Crystal, Symmetry, Theory, Result
orthorhombic K2NaInBi2, Ibam, r2SCAN+rVV10, gap slope with pressure 109 meV/GPa; theoretical gap slope with log volume -2.03 eV; theoretical least direct gap slope with log volume -2.03 eV; hydrostatic bulk modulus 18.7 GPa
orthorhombic MnSiO3, Pbcn, HSE06 hybrid DFT, sizes of the largest moments within atomic spheres (Mn) 4.24 μB
tetragonal Y5Mg4In, P4/mmm, r2SCAN meta-GGA, log moment slope with log volume 1.78; hydrostatic bulk modulus 47.3 GPa
tetragonal Pd2CuAl, I4/mmm, r2SCAN meta-GGA, volume 13.6 Å³ per atom
monoclinic Y2GaAl2, C2/m, r2SCAN meta-GGA, mean Bader basin volume (Y) 17.9 Å³; mean Bader basin volume (Ga) 28.9 Å³; mean Bader basin volume (Al) 23.4 Å³
MgNiTiO(PO4)2, Pnma, r2SCAN+U, theoretical least direct gap 3.45 eV
tetragonal InBi2, I4/mmm, r2SCAN+rVV10, "electrons per atom (filled shells, In 5s) 1.4; band centre from the Fermi level (filled shells, In 5s) -4.83 eV; electrons per atom (filled shells, In 5p) 1.8; electrons per atom (filled shells, Bi 6s) 1.8; band centre from the Fermi level (filled shells, Bi 6s) -10.69 eV; electrons per atom (filled shells, Bi 6p) 3.0"
HfTaMo, Imma, r2SCAN meta-GGA, wavelength (dip in reflectance) 720 nm; reflectance (dip in reflectance) 57 %
Ti6MnAs2, P-62m, r2SCAN meta-GGA, volume 15.8 Å³ per atom
monoclinic Fe2Pd2Au, C2/m, r2SCAN meta-GGA, mean Bader charge (Fe) 0.70 e; mean Bader charge (Pd) -0.40 e; mean Bader charge (Au) -0.61 e
NiCuZn, Imm2, r2SCAN meta-GGA, resistivity times mean free path along worst axis 10.2 ×10⁻¹⁶ Ω m²
triclinic Ag5NpCl12, P-1, r2SCAN+rVV10, mean Bader charge (Ag) 0.75 e; mean Bader charge (Np) 2.30 e; mean Bader charge (Cl) -0.50 e
monoclinic Y6SiP2Te3, C2/m, r2SCAN+rVV10, energy of formation -1.66 eV per atom
orthorhombic TaCoRhPd, Pmmm, r2SCAN meta-GGA, shear modulus 123 GPa; Young's modulus 314 GPa; Poisson ratio 0.28; density 13.3 g/cm³; hydrostatic bulk modulus 235 GPa; universal anisotropy index 0.53
monoclinic SrAs3, C2/m, r2SCAN+rVV10, mean Bader charge (Sr) 1.44 e; mean Bader charge (As) -0.48 e
tetragonal V4MoMn5, P4/mmm, r2SCAN meta-GGA, site moments (Mo) -0.89 μB